gaseous W(NH2)2⁺ (quartet, cation of: diamidotungsten) was studied in ωB97X-D3(BJ), where its stockholder (Hirshfeld) charge on W equals 0.81 e, its sum of Hirshfeld atomic charges within each amido ligand equals 0.10 e, its Hirshfeld spin population ρ_spin(W) equals 2.91 and its Hirshfeld spin population per amido ligand equals 0.04.